Computed values

Compound & Symmetry & Case & Theory & Remark & Result \\
\hline
Ca$_2$Ge & P6$_3$/mmc & at 2 GPa & TPSS & - & density of states within about 0.2 eV of the Fermi level 0.079 states/eV per atom \\
hexagonal Pd$_2$Si & - & -1% biaxial strain in the (0001) plane & DFT (LDA) & - & density of states within about 0.2 eV of the Fermi level 0.203 states/eV per atom; energy relative to the unstrained cell 1.198 meV/atom; mean in-plane stress, positive in tension -1.605 GPa \\
AsISn$_2$ & Pmc2$_1$ & -2.4% uniaxial strain along [001], other dimensions held & DFT (LDA) & - & density of states within about 0.2 eV of the Fermi level 0.224 states/eV per atom \\
B$_6$Mg$_2$W & P6/mmm & - & WC & - & density of states within about 0.2 eV of the Fermi level 0.247 states/eV per atom \\
simple cubic Sb & - & at 8 GPa & DFT (r2SCAN) & doubtful & density of states within about 0.2 eV of the Fermi level 0.402 states/eV per atom \\
SnGe & R-3m & - & DFT-PBE & - & density of states within about 0.2 eV of the Fermi level 0.058 states/eV per atom \\
TiHfPTe2 & - & sheet & rev-vdW-DF2 & - & density of states within about 0.2 eV of the Fermi level 0.421 states/eV per atom \\
Ge$_2$HfNiSi$_2$ & F222 & - & DFT-PBEsol & - & density of states within about 0.2 eV of the Fermi level 0.559 states/eV per atom \\
ScTe & P63/mmc & +3% uniaxial strain along [11-20] & DFT-PBE & - & density of states within about 0.2 eV of the Fermi level 0.586 states/eV per atom \\
InNiSbZn & P3m1 & +0.5% biaxial strain in the (0001) plane & DFT-PBE & - & density of states within about 0.2 eV of the Fermi level 0.396 states/eV per atom; mean Fermi velocity 7.670 10⁵ m/s; energy relative to the unstrained cell 0.444 meV/atom; mean in-plane stress, positive in tension 0.734 GPa \\
Ge$_2$NiPt & Pmn2$_1$ & - & LDA+SOC & - & density of states within about 0.2 eV of the Fermi level 0.351 states/eV per atom \\
Ag2NiSn & P4/nmm & -4.5% biaxial strain in the (001) plane & optB86b-vdW & - & density of states within about 0.2 eV of the Fermi level 0.519 states/eV per atom \\
O$_6$SrTi$_2$Zr & P4/mmm & - & DFT-PBEsol & - & density of states within about 0.2 eV of the Fermi level 0.470 states/eV per atom \\
NiPdPt$_2$ & Pmmm & -1.2% uniaxial strain along [010] & DFT-PBE & - & density of states within about 0.2 eV of the Fermi level 1.556 states/eV per atom; mean Fermi velocity 2.717 10⁵ m/s; spin polarisation near the Fermi level -37.73 %; largest spin moment on one atom 0.861 μB; energy relative to the unstrained cell 0.809 meV/atom; uniaxial stress, positive in tension -1.339 GPa \\
Se$_2$Ta & - & sheet, on the lattice of MoSe2 & DFT-PBEsol & - & density of states within about 0.2 eV of the Fermi level 0.970 states/eV per atom \\
Lu$_2$Pd$_2$Sn & P4/mbm & - & DFT-PBEsol & - & density of states within about 0.2 eV of the Fermi level 0.509 states/eV per atom \\
CoFeNiPd & Pmmm & +3% uniaxial strain along [010] & DFT-PBEsol & - & density of states within about 0.2 eV of the Fermi level 0.777 states/eV per atom; spin polarisation near the Fermi level -61.82 %; largest spin moment on one atom 2.908 μB; energy relative to the unstrained cell 4.802 meV/atom; uniaxial stress, positive in tension 4.901 GPa \\
CSi$_3$Sn & C2/m & - & DFT-PBE & doubtful & density of states within about 0.2 eV of the Fermi level 0.321 states/eV per atom \\
AsBrNi$_2$ & P$\bar{6}$m2 & at 15 GPa & DFT-PBE & - & density of states within about 0.2 eV of the Fermi level 0.561 states/eV per atom; mean Fermi velocity 3.943 10⁵ m/s \\
Ba$_2$NbO$_6$Ti & P4/mmm & +2% biaxial strain in the (001) plane & DFT (r2SCAN) & - & density of states within about 0.2 eV of the Fermi level 0.230 states/eV per atom \\
Ir$_3$Mo$_7$ & P3m1 & - & DFT-PBE & - & density of states within about 0.2 eV of the Fermi level 0.950 states/eV per atom \\
N$_3$Sc$_2$Y & I4/mmm & on the lattice of Sc2InN3 & DFT-PBEsol & - & density of states within about 0.2 eV of the Fermi level 0.033 states/eV per atom; shear modulus (Hill average) 164.8 GPa; Young's modulus (Hill average) 401.3 GPa; elastic constant C11 462.1 GPa; elastic constant C12 157.7 GPa; elastic constant C13 108.6 GPa \\
AlTi & P4/nmm & -1.5% uniaxial strain along [100], other dimensions held & DFT (LDA) & - & density of states within about 0.2 eV of the Fermi level 0.939 states/eV per atom \\
Nb$_2$Si$_5$Ta$_2$W & R$\bar{3}$m & - & LAK & - & density of states within about 0.2 eV of the Fermi level 0.552 states/eV per atom \\